According to RPBE ΔSCF on r2SCAN+rVV10 geometries, a Co atom (bonded to H, 5 C and Co) of intact adsorbed dicobalt hexacarbonyl tert-butylacetylene on Ir(111), with a quarter layer of O in fcc hollows (2×2) (coverage 0.98 per nm²) (remark: not checked against measurements; at best metastable, as a reacted form is lower; less sure for a transition metal in a compound) has a core-level Co 2p3/2 binding-energy shift (relative to Co bonded to 5 C and Co in gaseous CCTBA, after adding the adsorbate-free surface's work function) of -0.90 eV.
According to PBEsol, substitutional W at the Ni site of the Σ5 (310)[001] symmetric tilt grain boundary in CsCl-type NiAl (one solute atom per 0.78 nm²) (remark: not checked against measurements) has a change in Griffith work of interfacial separation per solute atom (Rice-Wang, negative if embrittling), solute at the energetically preferred site on either fracture surface of 0.53 eV.